Computed values

Q: What does r²SCAN molecular dynamics give for one impact of a neutral 5 eV Cl atom on F-terminated Si(100)-(2×1) (one F per dimer atom) (incidence normal to the surface, impact site 0.1 Å from the uppermost Si atom, passing 0.59 Å from F sitting 1.5 Å above the top and 0.10 Å from Si sitting at the top, target at 0 K, depths relative to the host's topmost atom, positive down) (remark: one trajectory, not a mean)?
A: The depth of the projectile (at 1.3 fs) is -4.70 Å, the depth of the projectile (at 13.2 fs) is -4.07 Å, the depth of the projectile (at 25.4 fs) is -3.44 Å, the depth of the projectile (at 35.5 fs) is -3.01 Å, the depth of the projectile (at 42.6 fs) is -2.80 Å and the depth of the projectile (at 67.6 fs) is -2.31 Å.